r2SCAN meta-GGA run on Co7Ni3 in Amm2 finished: root-mean-square Fermi velocity = 4.78 10⁵ m/s, plasma frequency along a = 6.22 eV, plasma frequency along b = 6.20 eV, plasma frequency along c = 6.23 eV
r2SCAN meta-GGA run on Sc6Co5 in Immm finished: root-mean-square Fermi velocity = 3.02 10⁵ m/s, plasma frequency along a = 2.45 eV, plasma frequency along b = 2.84 eV, plasma frequency along c = 1.67 eV